Calculated properties

orthorhombic PtGeS (No. 29), carriers: electrons by hybrid DFT (HSE06) => minimum vertical separation between the two lowest conduction bands near the CBM (HSE06, up to 5 eV) 0.23 eV
chalcopyrite BeSnP$_{2}$ by hybrid DFT (HSE06) => minimum vertical separation between the two lowest conduction bands near the CBM (HSE06, up to 5 eV) 0.12 eV
ZnSi7P2 (I-4m2) by hybrid DFT (HSE06) => minimum vertical separation between the two lowest conduction bands near the CBM (HSE06, up to 5 eV) 0.11 eV
SiP (P63/mmc) by hybrid DFT (HSE06) => minimum vertical separation between the two lowest conduction bands near the CBM (HSE06, up to 5 eV) 0.00 eV, limited electron m*$_{DOS}$ (HSE06) 2.26 m0
rhombohedral ZnSi$_{2}$Se (No. 160) by hybrid DFT (HSE06) => minimum vertical separation between the two lowest conduction bands near the CBM (HSE06, up to 5 eV) 0.48 eV
rhombohedral ordered Ga$_{0.5}$Al$_{0.5}$GeSi$_{2}$Te (No. 160) by hybrid DFT (HSE06) => minimum vertical separation between the two lowest conduction bands near the CBM (HSE06, up to 5 eV) 0.05 eV
K2NbSbO6 (Fm-3m), carriers: electrons by hybrid DFT (HSE06) => minimum vertical separation between the two lowest conduction bands near the CBM (HSE06, up to 5 eV) 0.66 eV
cubic TiNiSi (No. 216) by hybrid DFT (HSE06) => minimum vertical separation between the two lowest conduction bands near the CBM (HSE06, up to 5 eV) 0.93 eV